Relaxed structures from a DFT study of Li on Al's site next to Mg on Al's site in AlN (P63mc)

They can include metastable forms and reference structures, such as a clean host or a free molecule. Learned potentials proposed many of the starting structures, and made any amorphous part.

A periodic cell (Al148LiMgN150, net moment 3 μB), relaxed in DD-r2SCAN (23.6% exact exchange):
300
Lattice="15.468 0 0 -7.734 13.3956 0 0 0 14.8518" pbc="T T T"
Al 6.187 1.784 0.002
Al 9.264 1.796 0.012
Al 4.642 4.466 0.001
Al 7.733 4.468 0.001
Al 3.095 7.146 0.001
Al 6.187 7.145 0
Al -1.546 9.825 0
Al 1.545 9.825 0.002
Al 4.642 9.822 0.001
Al -3.092 12.503 0
Al 0.002 12.504 0.001
Al 3.093 12.484 0.012
N 0.043 1.793 1.87
N 3.098 1.787 1.888
N 6.162 1.787 1.891
N 9.174 1.851 1.866
N 12.506 1.862 1.865
N -1.519 4.5 1.87
N 1.553 4.469 1.89
N 4.638 4.468 1.891
N 7.72 4.489 1.892
N 10.819 4.475 1.874
N -3.094 7.147 1.89
N 0.003 7.148 1.888
N 3.094 7.142 1.891
N 6.186 7.144 1.891
N 9.279 7.149 1.89
N -4.641 9.824 1.89
N -1.55 9.823 1.892
N 1.535 9.802 1.891
N 4.653 9.8 1.892
N 7.737 9.82 1.89
N 3.096 12.379 1.866
N -6.185 12.501 1.89
N -3.096 12.5 1.892
N -0.003 12.501 1.894
N 6.191 12.491 1.874
Mg 10.852 0.907 2.404
Al 13.957 0.896 2.377
Al 12.395 3.602 2.377
Al 1.563 0.891 2.467
Al 4.636 0.891 2.473
Al 7.721 0.904 2.468
Al 0.007 3.576 2.457
Al 3.097 3.572 2.47
Al 6.185 3.572 2.469
Al 9.26 3.578 2.466
Al -1.54 6.267 2.467
Al 1.548 6.255 2.47
Al 4.641 6.252 2.473
Al 7.73 6.259 2.474
Al 10.824 6.255 2.466
Al -3.095 8.933 2.474
Al -0.004 8.929 2.473
Al 3.092 8.93 2.469
Al 6.191 8.924 2.474
Al 9.282 8.932 2.471
Al -4.639 11.607 2.474
Al -1.546 11.611 2.474
Al 1.549 11.594 2.468
Al 4.635 11.589 2.466
Al 7.735 11.605 2.466
N 14.133 0.773 4.284
N 12.375 3.816 4.284
N 1.56 0.89 4.364
N 4.633 0.888 4.367
N 7.706 0.891 4.369
N 0.005 3.575 4.361
N 3.093 3.571 4.366
N 6.18 3.572 4.366
N 9.264 3.581 4.372
N -1.543 6.265 4.364
N 1.545 6.252 4.366
N 4.639 6.251 4.367
N 7.731 6.257 4.369
N 10.82 6.263 4.363
N -3.097 8.93 4.366
N -0.008 8.927 4.367
N 3.09 8.925 4.366
N 6.19 8.926 4.369
N 9.282 8.932 4.365
N -4.642 11.608 4.366
N -1.552 11.607 4.368
N 1.53 11.587 4.369
N 4.64 11.591 4.372
N 7.74 11.598 4.363
N 10.689 0.813 4.472
Li 12.36 1.778 4.852
Al 4.639 4.467 4.95
Al 3.094 7.143 4.95
Al 0.067 1.82 4.985
Al 3.104 1.787 4.954
Al 6.171 1.786 4.952
Al 9.208 1.811 4.988
Al -1.484 4.507 4.985
Al 1.56 4.473 4.95
Al 7.716 4.474 4.953
Al 10.758 4.5 4.983
Al -3.096 7.149 4.952
Al 6.184 7.143 4.953
Al 0.006 7.154 4.954
Al 9.271 7.153 4.953
Al -4.64 9.824 4.951
Al -1.55 9.824 4.951
Al 1.538 9.81 4.952
Al 4.638 9.804 4.953
Al 7.737 9.811 4.953
Al 3.079 12.427 4.988
Al 6.182 12.426 4.983
Al -6.185 12.498 4.952
Al -3.095 12.5 4.951
Al -0.004 12.501 4.95
N 0.004 1.79 6.85
N 3.09 1.786 6.843
N 6.18 1.786 6.844
N -1.542 4.468 6.85
N 1.544 4.464 6.84
N 4.637 4.465 6.841
N 7.728 4.468 6.844
N -3.096 7.143 6.842
N -0.002 7.142 6.843
N 3.091 7.142 6.841
N 6.185 7.143 6.843
N 9.279 7.145 6.842
N -4.642 9.823 6.842
N -1.549 9.822 6.842
N 1.543 9.817 6.844
N 4.639 9.818 6.844
N 7.733 9.822 6.842
N -6.19 12.502 6.842
N -3.097 12.502 6.842
N -0.003 12.501 6.844
N 9.261 1.796 6.864
N 12.373 1.786 6.853
N 10.819 4.468 6.85
N 3.092 12.482 6.864
N 6.185 12.494 6.85
Al 1.549 0.889 7.436
Al 4.637 0.891 7.429
Al 7.724 0.889 7.437
Al 10.837 0.899 7.401
Al 13.899 0.902 7.413
Al 12.37 3.549 7.413
Al 0.002 3.574 7.443
Al 3.093 3.572 7.428
Al 6.183 3.572 7.429
Al 9.271 3.575 7.444
Al -1.55 6.256 7.436
Al 1.546 6.251 7.428
Al 4.638 6.25 7.428
Al 7.731 6.252 7.429
Al 10.826 6.255 7.435
Al -3.095 8.931 7.427
Al -0.004 8.929 7.429
Al 3.09 8.927 7.429
Al 6.186 8.928 7.429
Al 9.28 8.931 7.429
Al -4.641 11.608 7.427
Al -1.549 11.608 7.426
Al 1.538 11.603 7.437
Al 4.638 11.601 7.444
Al 7.736 11.607 7.435
N 1.548 0.892 9.32
N 4.638 0.892 9.318
N 7.728 0.891 9.323
N 10.821 0.89 9.309
N 13.924 0.89 9.315
N 0.001 3.573 9.324
N 3.092 3.572 9.317
N 6.184 3.572 9.317
N 9.277 3.575 9.327
N 12.373 3.577 9.315
N -1.548 6.253 9.32
N 1.546 6.251 9.317
N 4.639 6.251 9.317
N 7.732 6.252 9.318
N 10.826 6.254 9.32
N -3.095 8.931 9.316
N -0.002 8.929 9.318
N 3.092 8.928 9.317
N 6.187 8.929 9.318
N 9.28 8.93 9.318
N -4.641 11.609 9.316
N -1.55 11.608 9.316
N 1.542 11.606 9.323
N 4.64 11.606 9.327
N 7.735 11.607 9.32
Al -0.003 1.783 9.901
Al 3.094 1.787 9.903
Al 6.185 1.787 9.904
Al 9.282 1.782 9.902
Al 12.369 1.784 9.887
Al -1.551 4.465 9.901
Al 1.548 4.466 9.905
Al 4.64 4.465 9.904
Al 7.73 4.466 9.905
Al 10.828 4.466 9.902
Al -3.095 7.147 9.904
Al 0 7.145 9.903
Al 3.093 7.144 9.904
Al 6.185 7.144 9.903
Al 9.278 7.145 9.904
Al -4.641 9.823 9.903
Al -1.548 9.824 9.902
Al 1.546 9.822 9.904
Al 4.639 9.82 9.905
Al 7.733 9.822 9.904
Al -6.187 12.501 9.904
Al -3.094 12.502 9.902
Al -0.004 12.501 9.905
Al 3.09 12.507 9.902
Al 6.188 12.503 9.902
N 0.003 1.786 11.791
N 3.095 1.787 11.791
N 6.185 1.788 11.792
N 9.282 1.784 11.794
N 12.373 1.786 11.789
N -1.546 4.468 11.791
N 1.55 4.467 11.792
N 4.64 4.466 11.793
N 7.73 4.467 11.791
N 10.827 4.469 11.79
N -3.095 7.147 11.791
N 0.002 7.146 11.791
N 3.094 7.144 11.793
N 6.186 7.144 11.792
N 9.279 7.146 11.792
N -4.641 9.824 11.792
N -1.548 9.824 11.792
N 1.547 9.822 11.792
N 4.64 9.82 11.791
N 7.734 9.822 11.792
N -6.186 12.501 11.791
N -3.094 12.502 11.792
N -0.003 12.501 11.79
N 3.092 12.505 11.794
N 6.189 12.501 11.79
Al 1.55 0.892 12.372
Al 4.642 0.893 12.377
Al 7.733 0.892 12.376
Al 10.827 0.893 12.393
Al 13.921 0.892 12.369
Al 0.002 3.574 12.369
Al 3.095 3.572 12.377
Al 6.187 3.572 12.379
Al 9.278 3.572 12.371
Al 12.373 3.573 12.369
Al -1.547 6.256 12.372
Al 1.547 6.253 12.377
Al 4.64 6.252 12.378
Al 7.732 6.251 12.377
Al 10.826 6.254 12.374
Al -3.094 8.932 12.377
Al 0 8.933 12.377
Al 3.093 8.931 12.379
Al 6.186 8.93 12.377
Al 9.28 8.931 12.377
Al -4.639 11.609 12.377
Al -1.546 11.61 12.379
Al 1.545 11.61 12.376
Al 4.639 11.608 12.371
Al 7.735 11.608 12.374
N 1.556 0.89 14.26
N 4.64 0.891 14.265
N 7.727 0.889 14.258
N 10.832 0.896 14.295
N 13.934 0.889 14.259
N 0.006 3.576 14.259
N 3.095 3.573 14.267
N 6.187 3.573 14.269
N 9.277 3.581 14.254
N 12.377 3.586 14.259
N -1.545 6.262 14.26
N 1.548 6.253 14.267
N 4.64 6.252 14.268
N 7.733 6.254 14.266
N 10.827 6.259 14.263
N -3.094 8.933 14.267
N -0.002 8.932 14.265
N 3.093 8.93 14.269
N 6.189 8.929 14.266
N 9.282 8.931 14.267
N -4.639 11.609 14.267
N -1.548 11.609 14.269
N 1.54 11.606 14.258
N 4.646 11.602 14.254
N 7.74 11.606 14.263
Al 0.015 1.789 14.831
Al 3.099 1.786 14.849
Al 12.394 1.798 14.848
Al -1.537 4.477 14.831
Al 1.551 4.468 14.849
Al 10.819 4.47 14.832
Al -3.094 7.148 14.848
Al 0.002 7.15 14.849
Al 9.279 7.146 14.849
Al 7.734 9.821 14.849
Al -6.185 12.502 14.848
Al 6.187 12.493 14.832
Al -4.64 9.824 14.85

A periodic cell (Al148LiMgN150, charge -1, net moment 2 μB), relaxed in DD-r2SCAN (23.6% exact exchange):
300
Lattice="15.468 0 0 -7.734 13.3956 0 0 0 14.8518" pbc="T T T"
Al -0.001 1.787 0
Al 3.092 1.787 0
Al 6.185 1.786 0.001
Al 9.278 1.785 0
Al 12.373 1.785 0
Al -1.547 4.464 -0.001
Al 1.546 4.465 0
Al 4.639 4.465 0
Al 7.729 4.463 0.002
Al 0 7.144 -0.001
Al 3.091 7.144 0.001
Al 6.181 7.142 0.002
Al 1.545 9.823 0.002
Al 4.637 9.823 0
Al -6.189 12.504 -0.001
Al -3.095 12.504 -0.001
Al -0.002 12.503 0.002
Al 3.091 12.502 0.002
Al 6.184 12.504 0
N 0 1.787 1.891
N 3.093 1.787 1.891
N 6.187 1.786 1.89
N 9.279 1.783 1.888
N 12.373 1.784 1.89
N -1.546 4.464 1.889
N 1.547 4.465 1.891
N 4.639 4.465 1.888
N 7.732 4.463 1.89
N 10.828 4.458 1.886
N -3.088 7.146 1.887
N 0.002 7.145 1.89
N 3.092 7.145 1.89
N 6.183 7.145 1.89
N 9.277 7.143 1.884
N -4.637 9.829 1.887
N -1.545 9.825 1.889
N 1.546 9.824 1.892
N 4.636 9.824 1.888
N 7.727 9.829 1.886
N -6.189 12.506 1.889
N -3.093 12.505 1.89
N -0.001 12.503 1.892
N 3.091 12.502 1.891
N 6.184 12.504 1.89
Al 1.547 0.895 2.476
Al 4.641 0.896 2.476
Al 7.733 0.895 2.479
Al 10.825 0.893 2.476
Al 13.92 0.893 2.475
Al 0.001 3.573 2.476
Al 3.096 3.574 2.478
Al 6.187 3.574 2.481
Al 9.277 3.571 2.476
Al 12.374 3.57 2.473
Al 7.728 6.249 2.479
Al 10.829 6.248 2.452
Al -1.545 6.25 2.471
Al 1.549 6.252 2.476
Al 4.641 6.252 2.481
Al -3.093 8.932 2.469
Al 0 8.931 2.475
Al 3.094 8.93 2.479
Al 6.184 8.929 2.476
Al 9.277 8.935 2.452
Al -4.641 11.614 2.471
Al -1.547 11.611 2.475
Al 1.545 11.61 2.478
Al 4.638 11.608 2.476
Al 7.731 11.612 2.473
N 10.836 6.246 4.343
N 9.28 8.942 4.343
N 1.547 0.895 4.366
N 4.639 0.895 4.364
N 7.733 0.894 4.368
N 10.827 0.892 4.364
N 13.922 0.894 4.364
N 0.001 3.572 4.366
N 3.093 3.573 4.367
N 6.184 3.573 4.362
N 9.284 3.569 4.355
N 12.379 3.569 4.361
N -1.542 6.249 4.36
N 4.638 6.249 4.362
N 1.547 6.251 4.364
N 7.734 6.252 4.378
N -3.093 8.932 4.357
N -0.001 8.931 4.365
N 3.093 8.931 4.368
N 6.185 8.937 4.355
N -4.641 11.616 4.36
N -1.548 11.61 4.365
N 1.545 11.609 4.367
N 4.639 11.611 4.364
N 7.733 11.617 4.361
Al 12.373 1.784 4.949
Al 10.825 4.458 4.94
Al -3.09 7.143 4.935
Al 0.002 7.144 4.949
Al 9.284 7.147 4.878
Al -4.64 9.828 4.935
Al 7.726 9.827 4.94
Al -3.094 12.506 4.949
Al 6.184 12.504 4.949
Al -0.001 1.787 4.951
Al 3.095 1.789 4.953
Al 6.187 1.792 4.958
Al 9.281 1.79 4.958
Al -1.547 4.464 4.95
Al 1.549 4.466 4.953
Al 4.645 4.469 4.958
Al 7.737 4.459 4.995
Al 3.098 7.143 4.958
Al 6.183 7.151 4.995
Al -1.548 9.824 4.951
Al 1.547 9.823 4.953
Al 4.643 9.823 4.958
Al -6.189 12.504 4.95
Al -0.001 12.505 4.953
Al 3.093 12.503 4.952
N -0.001 1.786 6.842
N 3.09 1.786 6.843
N 6.175 1.768 6.843
N 9.294 1.762 6.845
N 12.378 1.778 6.838
N 7.747 4.357 6.832
N 10.838 4.44 6.824
N -1.546 4.463 6.842
N 1.544 4.464 6.843
N 4.637 4.464 6.846
N -3.073 7.148 6.82
N 0 7.146 6.838
N 3.071 7.145 6.843
N 6.099 7.211 6.832
N 9.5 7.272 6.774
N -4.628 9.841 6.82
N -1.548 9.823 6.841
N 1.542 9.825 6.843
N 4.626 9.848 6.845
N 7.717 9.846 6.824
N -6.19 12.506 6.842
N -3.094 12.503 6.838
N -0.002 12.499 6.843
N 3.091 12.502 6.841
N 6.181 12.511 6.838
Li 7.643 6.2 7.329
Al 1.546 0.896 7.428
Al 4.638 0.892 7.427
Al 7.733 0.896 7.423
Al 10.83 0.887 7.428
Al 13.921 0.894 7.428
Al 0.001 3.571 7.428
Al 3.098 3.576 7.427
Al 6.204 3.575 7.419
Al 9.271 3.565 7.424
Al 12.378 3.558 7.429
Al -1.535 6.249 7.429
Al 1.544 6.251 7.427
Al 4.65 6.266 7.419
Al -3.098 8.929 7.424
Al -0.002 8.93 7.425
Al 3.095 8.93 7.423
Al 6.175 8.927 7.424
Al -4.637 11.622 7.429
Al -1.549 11.61 7.425
Al 1.545 11.61 7.425
Al 4.635 11.617 7.428
Al 7.722 11.621 7.429
Al 10.908 6.192 7.453
Al 9.269 9.031 7.453
N 1.544 0.897 9.318
N 4.634 0.888 9.319
N 7.733 0.887 9.319
N 10.832 0.884 9.321
N 13.921 0.894 9.319
N 6.164 3.539 9.319
N 12.39 3.544 9.319
N 0.001 3.569 9.318
N 3.087 3.57 9.32
N 9.293 3.551 9.325
N -1.521 6.249 9.317
N 1.538 6.249 9.319
N 4.6 6.249 9.319
N 10.952 6.172 9.281
N -3.098 8.929 9.316
N -0.003 8.931 9.318
N 3.087 8.934 9.319
N 6.174 8.953 9.325
N 9.273 9.08 9.281
N -4.63 11.635 9.317
N -1.548 11.608 9.318
N 1.544 11.609 9.318
N 4.634 11.619 9.321
N 7.717 11.639 9.319
N 7.615 6.183 9.465
Al -0.002 1.786 9.902
Al 3.092 1.786 9.901
Al 6.179 1.771 9.9
Al 9.285 1.774 9.901
Al 12.377 1.776 9.906
Al 7.72 4.389 9.897
Al -1.547 4.462 9.898
Al 1.545 4.465 9.901
Al 4.638 4.465 9.895
Al 10.844 4.45 9.904
Al -3.079 7.13 9.9
Al 0.004 7.145 9.905
Al 3.075 7.146 9.9
Al 6.113 7.172 9.898
Mg 9.328 7.173 9.864
Al -4.647 9.845 9.9
Al -1.553 9.821 9.9
Al 1.542 9.825 9.901
Al 4.632 9.834 9.901
Al 7.728 9.847 9.904
Al -6.191 12.505 9.898
Al -3.092 12.507 9.905
Al -0.002 12.5 9.901
Al 3.089 12.501 9.905
Al 6.179 12.511 9.906
N -0.002 1.786 11.794
N 3.092 1.785 11.794
N 6.184 1.779 11.794
N 9.279 1.779 11.796
N 12.373 1.781 11.798
N -1.547 4.464 11.793
N 1.544 4.465 11.794
N 4.636 4.464 11.792
N 7.73 4.452 11.796
N 10.831 4.457 11.8
N -3.092 7.142 11.797
N -0.001 7.145 11.797
N 3.085 7.146 11.794
N 6.173 7.149 11.796
N -4.642 9.827 11.797
N -1.55 9.823 11.793
N 1.542 9.824 11.793
N 4.633 9.827 11.796
N 7.727 9.832 11.8
N -6.189 12.505 11.793
N -3.094 12.503 11.797
N -0.003 12.499 11.793
N 3.089 12.501 11.797
N 6.182 12.506 11.798
N 9.272 7.14 11.905
Al 1.545 0.893 12.376
Al 4.638 0.892 12.378
Al 7.731 0.891 12.376
Al 10.825 0.891 12.379
Al 13.92 0.893 12.38
Al -0.001 3.572 12.376
Al 3.092 3.572 12.375
Al 6.181 3.568 12.375
Al 9.282 3.57 12.375
Al 12.374 3.57 12.377
Al 4.633 6.25 12.375
Al -1.55 6.25 12.376
Al 1.543 6.251 12.378
Al 7.731 6.251 12.379
Al 10.817 6.251 12.382
Al -3.1 8.927 12.373
Al -0.004 8.93 12.377
Al 3.089 8.931 12.376
Al 6.185 8.934 12.375
Al 9.274 8.923 12.382
Al -4.643 11.609 12.376
Al -1.55 11.607 12.377
Al 1.543 11.608 12.378
Al 4.637 11.61 12.379
Al 7.731 11.612 12.377
N 1.546 0.895 14.268
N 4.638 0.893 14.269
N 7.731 0.891 14.268
N 10.826 0.891 14.27
N 13.921 0.894 14.27
N 0 3.572 14.268
N 3.091 3.572 14.267
N 6.182 3.568 14.267
N 9.278 3.569 14.268
N 12.377 3.568 14.269
N -1.544 6.25 14.268
N 7.715 6.241 14.279
N 10.837 6.243 14.284
N 1.545 6.25 14.269
N 4.633 6.25 14.267
N -3.094 8.931 14.267
N -0.002 8.931 14.268
N 3.089 8.931 14.268
N 6.182 8.931 14.268
N 9.278 8.944 14.284
N -4.641 11.614 14.268
N -1.548 11.609 14.268
N 1.544 11.609 14.269
N 4.637 11.61 14.27
N 7.731 11.616 14.269
Al 10.827 4.46 14.85
Al -3.092 7.143 14.849
Al 9.274 7.141 14.826
Al -4.642 9.827 14.849
Al 7.729 9.827 14.85
Al -1.549 9.823 14.85

A periodic cell (Al148LiMgN150, charge -2, net moment 1 μB), relaxed in DD-r2SCAN (23.6% exact exchange):
300
Lattice="15.468 0 0 -7.734 13.3956 0 0 0 14.8518" pbc="T T T"
Al 0 1.786 0
Al 3.093 1.787 0
Al 6.187 1.787 0
Al 12.373 1.787 -0.001
Al 1.547 4.465 0
Al -0.001 7.144 -0.001
Al 3.094 7.144 0
Al 1.546 9.823 0.002
Al -3.095 12.502 -0.001
Al -0.001 12.503 0.002
Al 3.093 12.503 0.002
Al 6.187 12.502 -0.001
N 0 1.787 1.89
N 3.093 1.787 1.89
N 6.187 1.786 1.889
N 9.28 1.785 1.886
N 12.374 1.785 1.889
N -1.546 4.464 1.886
N 1.547 4.465 1.89
N 4.639 4.465 1.885
N 7.733 4.466 1.886
N 10.828 4.462 1.883
N -3.091 7.146 1.884
N 0.001 7.145 1.888
N 3.093 7.145 1.889
N 6.187 7.144 1.886
N 9.278 7.143 1.868
N -4.638 9.826 1.884
N -1.545 9.825 1.888
N 1.547 9.824 1.892
N 4.638 9.824 1.886
N 7.731 9.826 1.883
N -6.188 12.505 1.886
N -3.093 12.504 1.888
N 0 12.503 1.892
N 3.093 12.503 1.891
N 6.186 12.504 1.889
Al 1.547 0.892 2.477
Al 4.642 0.895 2.477
Al 7.734 0.897 2.48
Al 10.825 0.895 2.477
Al 13.92 0.893 2.476
Al -0.001 3.574 2.477
Al 3.097 3.574 2.479
Al 6.19 3.577 2.481
Al 9.278 3.576 2.477
Al 12.371 3.574 2.474
Al -1.549 6.252 2.473
Al 1.549 6.252 2.477
Al 4.646 6.252 2.481
Al 7.738 6.254 2.493
Al 10.82 6.254 2.469
Al -3.096 8.929 2.473
Al -0.001 8.93 2.477
Al 3.097 8.929 2.48
Al 6.189 8.926 2.477
Al 9.279 8.923 2.469
Al -4.641 11.608 2.473
Al -1.548 11.61 2.477
Al 1.547 11.61 2.479
Al 4.641 11.607 2.477
Al 7.734 11.607 2.474
N 10.834 6.248 4.348
N 9.281 8.938 4.348
N 1.547 0.894 4.366
N 4.64 0.894 4.364
N 7.734 0.894 4.368
N 10.828 0.893 4.364
N 13.922 0.894 4.364
N 0.001 3.572 4.366
N 3.092 3.572 4.366
N 6.182 3.572 4.358
N 9.284 3.569 4.353
N 12.379 3.57 4.359
N -1.542 6.249 4.358
N 4.637 6.247 4.358
N 1.547 6.251 4.364
N 7.739 6.255 4.377
N -3.091 8.933 4.357
N 0.001 8.931 4.365
N 3.095 8.931 4.368
N 6.186 8.936 4.353
N -4.64 11.616 4.358
N -1.546 11.611 4.365
N 1.547 11.61 4.368
N 4.64 11.611 4.364
N 7.734 11.616 4.359
Al 10.823 4.469 4.948
Al 7.734 9.818 4.948
Al 0 1.786 4.952
Al 3.095 1.787 4.953
Al 6.187 1.795 4.96
Al 9.281 1.796 4.961
Al 12.373 1.789 4.952
Al -1.549 4.467 4.952
Al 1.548 4.466 4.953
Al 4.647 4.469 4.958
Al 7.736 4.469 5
Al -3.097 7.143 4.951
Al 0 7.143 4.952
Al 3.101 7.141 4.96
Al 6.191 7.145 5
Al 9.29 7.15 5.009
Al -4.644 9.822 4.951
Al -1.55 9.822 4.954
Al 1.549 9.822 4.955
Al 4.649 9.82 4.961
Al -6.187 12.5 4.952
Al -3.095 12.504 4.952
Al 0 12.506 4.955
Al 3.095 12.504 4.954
Al 6.188 12.501 4.952
N 0 1.786 6.842
N 3.088 1.785 6.844
N 6.172 1.764 6.844
N 9.296 1.764 6.846
N 12.38 1.782 6.84
N 7.733 4.342 6.829
N 10.838 4.449 6.825
N -1.542 4.462 6.842
N 1.543 4.462 6.844
N 4.63 4.46 6.845
N -3.05 7.148 6.825
N 0.005 7.145 6.839
N 3.066 7.142 6.844
N 6.08 7.206 6.829
N 9.408 7.219 6.836
N -1.541 9.827 6.842
N 1.546 9.825 6.844
N 4.629 9.849 6.846
N 7.725 9.842 6.825
N -4.616 9.86 6.825
N -6.188 12.509 6.842
N -3.091 12.507 6.839
N 0.001 12.502 6.844
N 3.094 12.503 6.842
N 6.186 12.51 6.84
Li 7.752 6.262 7.257
Al 1.545 0.893 7.428
Al 4.637 0.891 7.428
Al 7.734 0.902 7.421
Al 10.832 0.892 7.427
Al 13.921 0.894 7.427
Al -0.001 3.571 7.428
Al 3.096 3.574 7.427
Al 6.202 3.576 7.418
Al 9.269 3.582 7.417
Al 12.37 3.573 7.427
Al -1.541 6.252 7.429
Al 1.543 6.25 7.428
Al 4.651 6.263 7.418
Al 10.841 6.255 7.42
Al -3.102 8.926 7.417
Al 0 8.929 7.424
Al 3.101 8.927 7.421
Al 6.19 8.916 7.417
Al 9.29 8.941 7.42
Al -4.637 11.615 7.429
Al -1.549 11.611 7.424
Al 1.548 11.611 7.424
Al 4.641 11.615 7.427
Al 7.732 11.606 7.427
N 1.544 0.898 9.32
N 4.633 0.888 9.321
N 7.734 0.887 9.32
N 10.833 0.884 9.321
N 13.922 0.894 9.319
N 6.159 3.534 9.319
N 12.393 3.543 9.318
N 0.002 3.568 9.32
N 3.086 3.568 9.321
N 9.293 3.552 9.323
N -1.513 6.248 9.32
N 1.539 6.248 9.321
N 4.592 6.247 9.319
N 10.964 6.173 9.272
N -3.091 8.932 9.314
N 0.002 8.932 9.319
N 3.088 8.934 9.32
N 6.175 8.952 9.323
N 9.281 9.088 9.272
N -4.626 11.641 9.32
N -1.545 11.611 9.319
N 1.546 11.61 9.319
N 4.635 11.619 9.321
N 7.718 11.641 9.318
N 7.602 6.176 9.496
Mg 9.319 7.167 9.805
Al -0.001 1.786 9.901
Al 3.092 1.785 9.9
Al 6.178 1.77 9.898
Al 9.287 1.779 9.897
Al 12.378 1.779 9.903
Al 7.718 4.388 9.889
Al -1.548 4.465 9.896
Al 1.545 4.465 9.9
Al 4.639 4.465 9.894
Al 10.846 4.461 9.888
Al -3.081 7.129 9.887
Al 0.004 7.146 9.904
Al 3.075 7.145 9.898
Al 6.112 7.17 9.889
Al -4.648 9.843 9.887
Al -1.552 9.821 9.896
Al 1.545 9.825 9.899
Al 4.637 9.833 9.897
Al 7.739 9.842 9.888
Al -6.189 12.502 9.896
Al -3.091 12.506 9.904
Al 0 12.501 9.899
Al 3.092 12.502 9.903
Al 6.182 12.51 9.903
N -0.001 1.786 11.795
N 3.092 1.785 11.795
N 6.184 1.778 11.795
N 9.281 1.778 11.794
N 12.375 1.781 11.797
N 7.729 4.447 11.793
N -1.545 4.464 11.793
N 1.545 4.465 11.795
N 4.636 4.463 11.793
N 10.832 4.456 11.793
N -3.087 7.144 11.791
N 0.001 7.146 11.798
N 3.084 7.147 11.795
N 6.168 7.15 11.793
N -4.638 9.83 11.791
N -1.546 9.824 11.792
N 1.544 9.825 11.793
N 4.633 9.828 11.794
N 7.728 9.833 11.793
N -6.188 12.505 11.793
N -3.092 12.503 11.798
N -0.001 12.5 11.793
N 3.09 12.501 11.796
N 6.183 12.506 11.797
N 9.274 7.141 11.883
Al 1.546 0.892 12.375
Al 4.639 0.891 12.378
Al 7.733 0.892 12.375
Al 10.826 0.892 12.377
Al 13.92 0.893 12.379
Al -0.002 3.573 12.375
Al 3.093 3.572 12.374
Al 6.184 3.569 12.373
Al 9.284 3.573 12.368
Al 12.372 3.573 12.372
Al -1.551 6.252 12.372
Al 1.544 6.252 12.378
Al 4.635 6.251 12.373
Al 7.736 6.253 12.36
Al 10.815 6.254 12.363
Al -3.1 8.927 12.366
Al -0.003 8.931 12.375
Al 3.092 8.931 12.375
Al 6.189 8.933 12.368
Al 9.277 8.919 12.363
Al -4.642 11.606 12.372
Al -1.548 11.607 12.375
Al 1.545 11.609 12.377
Al 4.639 11.61 12.377
Al 7.733 11.608 12.372
N 1.546 0.894 14.267
N 4.639 0.893 14.269
N 7.733 0.891 14.267
N 10.827 0.892 14.268
N 13.921 0.894 14.27
N 0 3.571 14.267
N 3.091 3.571 14.266
N 6.182 3.568 14.265
N 9.279 3.57 14.264
N 12.377 3.568 14.266
N 7.717 6.242 14.264
N 10.838 6.244 14.269
N -1.543 6.25 14.266
N 1.546 6.25 14.269
N 4.634 6.25 14.265
N -3.093 8.931 14.263
N 0 8.932 14.268
N 3.091 8.931 14.267
N 6.184 8.931 14.264
N 9.279 8.944 14.269
N -4.64 11.614 14.266
N -1.546 11.61 14.268
N 1.545 11.609 14.269
N 4.638 11.61 14.268
N 7.731 11.615 14.266
Al -1.548 4.465 14.849
Al 7.731 4.467 14.85
Al 10.827 4.466 14.847
Al -3.096 7.143 14.846
Al 6.187 7.141 14.85
Al 9.275 7.142 14.817
Al -4.644 9.823 14.846
Al -1.55 9.822 14.85
Al 7.734 9.823 14.847
Al -6.188 12.502 14.849
Al 9.279 1.789 14.85
Al 4.64 4.466 14.85
Al 4.641 9.821 14.85
